First-principles data

Cs2RbTlPd2S4 (Cm, no. 8), +2.25% shear, axes [001] and [010]
functional: r²SCAN
E_strain: 1.009 meV/atom
tangential stress: 0.507 GPa

Li5NBr2 (Immm, no. 71), +3.38% shear, axes [010] and [100]
functional: GGA-PBEsol
E_strain: 1.484 meV/atom
tangential stress: 0.836 GPa

BeZnTe2 (Pmn21, no. 31), uniaxially strained by +1.2% along [001]
functional: GGA-PBEsol
E_strain: 0.645 meV/atom
tension-positive uniaxial stress: 0.702 GPa

Ti3Mo2Si2C7 (R3m, no. 160), biaxial ε∥ = -2.25%, (0001) plane
functional: HSE12
E_strain: 16.22 meV/atom
mean in-plane stress σ∥ (positive = tensile): -10.13 GPa

Li3SbS4 (P-43m), +1% biaxial strain in the (001) plane, other dimensions held
functional: SCAN+rVV10
E_strain: 0.841 meV/atom
mean in-plane stress σ∥ (positive = tensile): 0.845 GPa

Al2SnSe (I-42d), +2% biaxial strain in the (110) plane
functional: TM
E_strain: 6.079 meV/atom
mean in-plane stress σ∥ (positive = tensile): 1.985 GPa

hexagonal CrSi2, biaxial ε∥ = -1%, (0001) plane
functional: r²SCAN
E_strain: 3.495 meV/atom
mean in-plane stress σ∥ (positive = tensile): -4.947 GPa

AlBAs2 (P-4m2, no. 115), biaxial ε∥ = -2%, (100) plane
functional: PET-OMAD-S (machine-learned potential)
E_strain: 9.076 meV/atom
mean in-plane stress σ∥ (positive = tensile): -4.120 GPa

MgAg2Cu (I4/mmm), -2.4% biaxial strain in the (110) plane
functional: EAM (force field)
E_strain: 9.965 meV/atom
mean in-plane stress σ∥ (positive = tensile): -3.945 GPa

GaBP2 (R3m, no. 160), uniaxially strained by +3% along [1-100]
functional: rev-vdW-DF2
E_strain: 7.809 meV/atom
tension-positive uniaxial stress: 5.130 GPa

Ag (Fm-3m), +3% biaxial strain in the (111) plane
functional: LAK
remark: doubtful
E_strain: 11.84 meV/atom

Ti4Ni4In2BiSb (I-4, no. 82), biaxial ε∥ = -1%, (001) plane
functional: r2SCAN+SOC
E_strain: 2.810 meV/atom
mean in-plane stress σ∥ (positive = tensile): -2.617 GPa

CuF3 (P6322, no. 182), biaxial ε∥ = -2%, (10-10) plane
functional: r²SCAN
E_strain: 4.262 meV/atom
mean in-plane stress σ∥ (positive = tensile): -3.223 GPa

Al6As5Sb (P3m1), +3% biaxial strain in the (0001) plane, other dimensions held
functional: r²SCAN
E_strain: 22.26 meV/atom
mean in-plane stress σ∥ (positive = tensile): 4.665 GPa

GaAl3N4 (R-3m, no. 166), biaxial ε∥ = -3%, (0001) plane
functional: GGA-PBEsol
E_strain: 35.64 meV/atom
mean in-plane stress σ∥ (positive = tensile): -23.46 GPa

BaCu2O2 (I41/amd, no. 141), +3% shear, axes [100] and [001]
functional: GGA-PBEsol
E_strain: 0.767 meV/atom
tangential stress: 0.512 GPa

chalcopyrite CuInS2, +3% biaxial strain in (001), no Poisson relaxation
functional: r²SCAN
E_strain: 17.32 meV/atom
mean in-plane stress σ∥ (positive = tensile): 4.068 GPa

Li2BaTiO4 (I-42m), +1.5% uniaxial strain along [001], other dimensions held
functional: GGA-PBEsol
E_strain: 1.034 meV/atom
tension-positive uniaxial stress: 1.648 GPa

InGa5Sb6 (R3, no. 146), biaxial ε∥ = +1%, (0001) plane
functional: GGA-PBEsol
E_strain: 2.072 meV/atom
mean in-plane stress σ∥ (positive = tensile): 1.106 GPa

CsSrH2F (P4/mmm, no. 123), biaxial ε∥ = +3%, (001) plane
functional: DFT-LDA
E_strain: 6.242 meV/atom
mean in-plane stress σ∥ (positive = tensile): 1.546 GPa

InS (R3m), -1.2% biaxial strain in the (0001) plane
functional: r2SCAN+D3(BJ)
E_strain: 2.560 meV/atom
mean in-plane stress σ∥ (positive = tensile): -1.273 GPa

AgSnSb (F-43m, no. 216), uniaxially strained by +0.75% along [001]
functional: HSE
E_strain: 0.236 meV/atom
tension-positive uniaxial stress: 0.384 GPa

Cu2O (Pn-3m), +0.75% uniaxial strain along [111]
functional: N12
E_strain: 0.027 meV/atom
tension-positive uniaxial stress: 0.092 GPa

RbCrS2 (R3m, no. 160), biaxial ε∥ = -2%, (10-10) plane
functional: SevenNet-l3i5 (machine-learned potential)
E_strain: 5.925 meV/atom
mean in-plane stress σ∥ (positive = tensile): -2.215 GPa

Cd3Zn3S2Te4 (Cm, no. 8), biaxial ε∥ = +1.5%, (001) plane
functional: GGA-PBEsol
E_strain: 3.465 meV/atom
mean in-plane stress σ∥ (positive = tensile): 1.311 GPa

2H-SiC (P63mc), +2.4% shear strain between [11-20] and [1-100]
functional: Tersoff (force field)
E_strain: 3.870 meV/atom
tangential stress: 5.117 GPa

Pb5S3Se2 (R-3m), -1.5% uniaxial strain along [0001]
functional: DFT-LDA
E_strain: 0.965 meV/atom
tension-positive uniaxial stress: -0.765 GPa

Mg2ZnO3 (I4/mmm, no. 139), uniaxially strained by +2.4% along [110]
functional: rigid-ion Morse (force field)
E_strain: 3.612 meV/atom
tension-positive uniaxial stress: 4.916 GPa

MgHgO2 (R-3m, no. 166), uniaxially strained by +1% along [1-100]
functional: GGA-PBEsol
E_strain: 0.408 meV/atom
tension-positive uniaxial stress: 1.216 GPa

KNaPb2Br6 (R3, no. 146), uniaxially strained by +2.4% along [1-100]
functional: PET-OMat-S+D3(BJ) (machine-learned potential)
E_strain: 0.776 meV/atom
tension-positive uniaxial stress: 0.292 GPa

Ca3S2Se (P-3m1, no. 164), biaxial ε∥ = -2.4%, (10-10) plane
functional: r²SCAN
E_strain: 11.26 meV/atom
mean in-plane stress σ∥ (positive = tensile): -3.123 GPa

Be5Pt (F-43m), -3.6% biaxial strain in the (001) plane
functional: MS2
E_strain: 35.97 meV/atom
mean in-plane stress σ∥ (positive = tensile): -19.02 GPa